Calculated properties

Calculations on ordered Cd₀.₂₅Mg₀.₂₅Hg₀.₅S₀.₇₅Se₀.₂₅ (Pm) with PET-OMat-S+D3(BJ) (machine-learned potential) yield a Voigt–Reuss–Hill shear modulus of 15.65 GPa, a VRH Young's modulus of 42.86 GPa, a highest Gamma-point phonon wavenumber of the calculated cell of 335.4 1/cm, a ΔE_mix vs. Amm2 CdHg₃S₃Se and Amm2 CdMg₃S₃Se of 7.589 meV per atom, a ν (Hill average) of 0.369 and a longitudinal sound speed in the polycrystalline material of 3.616 km s⁻¹.
With DFT-PBEsol, we obtain for Cd6SSe5 (P31m) a Voigt–Reuss–Hill shear modulus of 15.24 GPa, a VRH Young's modulus of 41.78 GPa, an elastic tensor component C11 of 75.13 GPa, an elastic tensor component C12 of 45.94 GPa, an elastic tensor component C13 of 39.02 GPa and an elastic tensor component C33 of 84.58 GPa.
Calculations on ordered MgTe₀.₅S₀.₅ (Cm) with DFT-HSE06 yield a Voigt–Reuss–Hill shear modulus of 15.87 GPa, a VRH Young's modulus of 42.64 GPa, a ΔE_mix vs. P63mc MgTe and P63mc MgS of 55.85 meV per atom, a ν (Hill average) of 0.343, a longitudinal sound speed in the polycrystalline material of 4.610 km s⁻¹ and a transverse acoustic velocity vT in polycrystalline form of 2.253 km s⁻¹.
Calculations on FeNi₄Al₃ (Cmmm) with PET-OMat-S (machine-learned potential) (remark: not the ground state) yield a Voigt–Reuss–Hill shear modulus of 55.78 GPa, a VRH Young's modulus of 150.1 GPa, a highest Gamma-point phonon wavenumber of the calculated cell of 350.1 1/cm, a ν (Hill average) of 0.345, a longitudinal sound speed in the polycrystalline material of 6.036 km s⁻¹ and a transverse acoustic velocity vT in polycrystalline form of 2.934 km s⁻¹.
Calculations on Nb₂Ir₂In (P4/mbm) with PET-OMat-S (machine-learned potential) yield a Voigt–Reuss–Hill shear modulus of 56.79 GPa, a VRH Young's modulus of 155.2 GPa, an elastic tensor component C11 of 233.1 GPa, an elastic tensor component C12 of 189.2 GPa, an elastic tensor component C13 of 141.1 GPa and an elastic tensor component C33 of 344.4 GPa.
Calculations on ordered In₀.₂₅Ga₀.₇₅S (Cm) with rev-vdW-DF2 yield a Voigt–Reuss–Hill shear modulus of 19.17 GPa, a VRH Young's modulus of 48.02 GPa, a highest Gamma-point phonon wavenumber of the calculated cell of 347.2 1/cm, a ΔE_mix vs. R3̄m GaS and R3̄m InS of 18.99 meV per atom and a ν (Hill average) of 0.253.
Calculations on Sr2LaFeO6 (Fm-3m) with MACE-MPA-0 (machine-learned potential) (remark: not the ground state) yield a Voigt–Reuss–Hill shear modulus of 38.61 GPa, a VRH Young's modulus of 104.0 GPa, an elastic tensor component C11 of 199.7 GPa, an elastic tensor component C12 of 69.48 GPa, an elastic tensor component C44 of 26.82 GPa and a highest Gamma-point phonon wavenumber of the calculated cell of 605.9 1/cm.
With DFT-r2SCAN, we obtain for Be₂CuGaS₄ (I4̄2m) a Voigt–Reuss–Hill shear modulus of 50.83 GPa, a VRH Young's modulus of 129.1 GPa, an elastic tensor component C11 of 137.0 GPa, an elastic tensor component C12 of 68.22 GPa, an elastic tensor component C13 of 71.80 GPa and an elastic tensor component C33 of 143.0 GPa.
Calculations on rocksalt lead monosulfide with DFT-PBEsol yield a Voigt–Reuss–Hill shear modulus of 33.07 GPa, a VRH Young's modulus of 83.83 GPa, an elastic tensor component C11 of 148.4 GPa, an elastic tensor component C12 of 15.92 GPa, an elastic tensor component C44 of 19.96 GPa and a ν (Hill average) of 0.267. Experiment gives it a shear modulus of 32.6 GPa (galena), a Young's modulus of 70.2 GPa (300 K, ultrasonic pulse-echo), a C11 of 127 GPa (rock salt, 300 K), a C12 of 29.8 GPa (galena, single crystal, 298 K), a C44 of 24.8 GPa (cubic) and a Poisson's ratio of 0.28 (300 K, ultrasonic pulse-echo).
Calculations on Ti₄C₂SbP (P6̄m2) with PET-MAD-S 1.6 (machine-learned potential) yield a Voigt–Reuss–Hill shear modulus of 97.77 GPa, a VRH Young's modulus of 240.0 GPa, an elastic tensor component C11 of 253.8 GPa, an elastic tensor component C12 of 82.42 GPa, an elastic tensor component C13 of 81.52 GPa and an elastic tensor component C33 of 330.7 GPa.
With DFT-PBEsol, we obtain for Cd₃Se₂Te (I4̄m2) (remark: doubtful: it relaxed to a cell whose proportions differ from the given one's by over 8%) a Voigt–Reuss–Hill shear modulus of 14.63 GPa, a VRH Young's modulus of 39.85 GPa, a ν (Hill average) of 0.362, a longitudinal sound speed in the polycrystalline material of 3.442 km s⁻¹, a transverse acoustic velocity vT in polycrystalline form of 1.599 km s⁻¹ and a Debye temperature ΘD from the average sound velocity of 172.3 K.
Calculations on ordered MgZr₀.₂₅Ti₀.₇₅O₃ (P1̄) with rigid-ion Morse (force field) yield a Voigt–Reuss–Hill shear modulus of 101.8 GPa, a VRH Young's modulus of 257.8 GPa, a highest Gamma-point phonon wavenumber of the calculated cell of 861.3 1/cm, a ν (Hill average) of 0.266, a longitudinal sound speed in the polycrystalline material of 8.761 km s⁻¹ and a transverse acoustic velocity vT in polycrystalline form of 4.949 km s⁻¹.
Calculations on silver aluminum ditelluride (P4̄m2) with PET-OMat-S+D3(BJ) (machine-learned potential) yield a Voigt–Reuss–Hill shear modulus of 13.88 GPa, a VRH Young's modulus of 38.03 GPa, an elastic tensor component C11 of 73.49 GPa, an elastic tensor component C12 of 28.57 GPa, an elastic tensor component C13 of 42.46 GPa and an elastic tensor component C33 of 65.98 GPa.
Calculations on La2AlGaO6 (P21/c) with DFT-PBEsol yield a Voigt–Reuss–Hill shear modulus of 83.77 GPa, a VRH Young's modulus of 217.9 GPa, a highest Gamma-point phonon wavenumber of the calculated cell of 727.3 1/cm, a ΔE_mix vs. Pnma LaGaO₃ and Pnma LaAlO₃ of 5.216 meV per atom, a ν (Hill average) of 0.300 and a longitudinal sound speed in the polycrystalline material of 6.500 km s⁻¹.
With EAM (force field), we obtain for Co₁₀Ni₃Pt₃ (Imm2) a Voigt–Reuss–Hill shear modulus of 57.73 GPa, a VRH Young's modulus of 156.9 GPa, a highest Gamma-point phonon wavenumber of the calculated cell of 294.9 1/cm, a ΔE_mix vs. Cmmm Co₅Pt₃ and Cmmm Co₅Ni₃ of -13.89 meV per atom, a ν (Hill average) of 0.359 and a longitudinal sound speed in the polycrystalline material of 4.654 km s⁻¹.
Calculations on Ag₂CuAl₂ (R3̄m) with PET-OMat-S (machine-learned potential) yield a Voigt–Reuss–Hill shear modulus of 20.29 GPa, a VRH Young's modulus of 56.82 GPa, an elastic tensor component C11 of 119.3 GPa, an elastic tensor component C12 of 89.39 GPa, an elastic tensor component C13 of 64.92 GPa and an elastic tensor component C33 of 182.6 GPa.
With PET-MAD-S 1.6 (machine-learned potential), we obtain for ordered Sn₀.₇₅Si₁.₂₅GeC (Cm) a Voigt–Reuss–Hill shear modulus of 62.60 GPa, a VRH Young's modulus of 156.9 GPa, a highest Gamma-point phonon wavenumber of the calculated cell of 761.0 1/cm, a ΔE_mix vs. Pmc21 Si₂CGe and Pmc21 Sn₂CGe of -12.41 meV per atom, a ν (Hill average) of 0.253 and a Vickers hardness predicted by an empirical model of 9.452 GPa.
Calculations on ordered MoS₀.₅Te₁.₅ (Pmn2₁) with rVV10 yield a Voigt–Reuss–Hill shear modulus of 27.22 GPa, a VRH Young's modulus of 67.10 GPa and a ν (Hill average) of 0.233.
With PET-MAD-S 1.6 (machine-learned potential), we obtain for Rb₂Cu₂HfTe₄ (C2/m) a Voigt–Reuss–Hill shear modulus of 19.38 GPa, a VRH Young's modulus of 48.67 GPa and a ν (Hill average) of 0.256.
With Stillinger-Weber (force field), we obtain for ordered Hg₀.₄Zn₀.₆Se₀.₆Te₀.₄ (Cm) a Voigt–Reuss–Hill shear modulus of 24.11 GPa, a VRH Young's modulus of 63.98 GPa, a ν (Hill average) of 0.327, a longitudinal sound speed in the polycrystalline material of 3.736 km s⁻¹, a transverse acoustic velocity vT in polycrystalline form of 1.895 km s⁻¹ and a Debye temperature ΘD from the average sound velocity of 210.9 K.
With MACE-MPA-0 (machine-learned potential), we obtain for MgAs₂ (Pna2₁) a Voigt–Reuss–Hill shear modulus of 14.39 GPa, a VRH Young's modulus of 39.50 GPa, a highest Gamma-point phonon wavenumber of the calculated cell of 282.1 1/cm, a ν (Hill average) of 0.373, a longitudinal sound speed in the polycrystalline material of 4.507 km s⁻¹ and a transverse acoustic velocity vT in polycrystalline form of 2.028 km s⁻¹.
With PET-OMat-S (machine-learned potential), we obtain for ordered Ti₂MnRh₂AuAl₀.₅Ga₁.₅ (Fmm2) a Voigt–Reuss–Hill shear modulus of 58.48 GPa, a VRH Young's modulus of 157.6 GPa, a highest Gamma-point phonon wavenumber of the calculated cell of 343.0 1/cm, a ΔE_mix vs. P4̄m2 Ti₂MnRh₂AuGa₂ and P4̄m2 Ti₂MnRh₂AuAl₂ of -0.112 meV per atom, a ν (Hill average) of 0.347 and a longitudinal sound speed in the polycrystalline material of 5.095 km s⁻¹.
With SevenNet-l3i5 (machine-learned potential), we obtain for MgNi2Pd2Ag4 (Immm) a Voigt–Reuss–Hill shear modulus of 32.85 GPa, a VRH Young's modulus of 90.32 GPa, a highest Gamma-point phonon wavenumber of the calculated cell of 256.2 1/cm, a ΔE_mix vs. I4/mmm MgPd₄Ag₄ and I4/mmm MgNi₄Ag₄ of 23.1 meV per atom, a ν (Hill average) of 0.375 and a longitudinal sound speed in the polycrystalline material of 4.226 km s⁻¹.
With PET-MAD-S 1.6+D3(BJ) (machine-learned potential), we obtain for AuCuF6 (R-3) a Voigt–Reuss–Hill shear modulus of 19.67 GPa, a VRH Young's modulus of 47.15 GPa, an elastic tensor component C11 of 44.89 GPa, an elastic tensor component C12 of -2.42 GPa, an elastic tensor component C13 of 31.78 GPa and an elastic tensor component C33 of 87.77 GPa.
With DFT-HSE06, we obtain for LiAgGa₂S₄ (I4̄) a Voigt–Reuss–Hill shear modulus of 23.91 GPa, a VRH Young's modulus of 62.63 GPa, an elastic tensor component C11 of 76.72 GPa, an elastic tensor component C12 of 40.88 GPa, an elastic tensor component C13 of 46.65 GPa and an elastic tensor component C33 of 72.36 GPa.
Calculations on ordered TaSi₁.₅Ge₀.₅ (Amm2) with PET-OMat-S (machine-learned potential) yield a Voigt–Reuss–Hill shear modulus of 112.7 GPa, a VRH Young's modulus of 275.6 GPa, a highest Gamma-point phonon wavenumber of the calculated cell of 327.7 1/cm, a ΔE_mix vs. I4/mmm TaGe₂ and I4/mmm TaSi₂ of 14.24 meV per atom, a ν (Hill average) of 0.223 and a longitudinal sound speed in the polycrystalline material of 5.779 km s⁻¹.
With EAM (force field), we obtain for Ta₂Ti₅WMo₄ (I4/mmm) a Voigt–Reuss–Hill shear modulus of 77.22 GPa, a VRH Young's modulus of 203.7 GPa, a highest Gamma-point phonon wavenumber of the calculated cell of 299.6 1/cm, a ν (Hill average) of 0.319, a longitudinal sound speed in the polycrystalline material of 5.482 km s⁻¹ and a transverse acoustic velocity vT in polycrystalline form of 2.826 km s⁻¹.
Calculations on CdSnAsSb (Cc) with PET-MAD-S 1.6+D3(BJ) (machine-learned potential) yield a Voigt–Reuss–Hill shear modulus of 20.02 GPa, a VRH Young's modulus of 52.88 GPa, a ν (Hill average) of 0.321, a longitudinal sound speed in the polycrystalline material of 3.634 km s⁻¹, a transverse acoustic velocity vT in polycrystalline form of 1.867 km s⁻¹ and a Debye temperature ΘD from the average sound velocity of 198.3 K.
With SevenNet-0 (machine-learned potential), we obtain for Ca₃InO (Pm3̄m) a Voigt–Reuss–Hill shear modulus of 30.18 GPa, a VRH Young's modulus of 75.75 GPa, an elastic tensor component C11 of 82.44 GPa, an elastic tensor component C12 of 36.04 GPa, an elastic tensor component C44 of 35.99 GPa and a ν (Hill average) of 0.255.
Calculations on CaRu₂S₆ (P3̄1m) with SevenNet-0 (machine-learned potential) yield a Voigt–Reuss–Hill shear modulus of 28.39 GPa, a VRH Young's modulus of 76.53 GPa, an elastic tensor component C11 of 119.8 GPa, an elastic tensor component C12 of 72.81 GPa, an elastic tensor component C13 of 55.21 GPa and an elastic tensor component C33 of 149.1 GPa.
With DFT-PBEsol, we obtain for BaGe7P12 (R-3) a Voigt–Reuss–Hill shear modulus of 34.54 GPa, a VRH Young's modulus of 82.78 GPa, an elastic tensor component C11 of 105.2 GPa and an elastic tensor component C12 of 21.07 GPa.
With SevenNet-l3i5 (machine-learned potential), we obtain for Ru₅Ni₃ (P3m1) a Voigt–Reuss–Hill shear modulus of 75.77 GPa, a VRH Young's modulus of 203.2 GPa, an elastic tensor component C11 of 332.2 GPa, an elastic tensor component C12 of 192.9 GPa, an elastic tensor component C13 of 126.3 GPa and an elastic tensor component C33 of 362.4 GPa.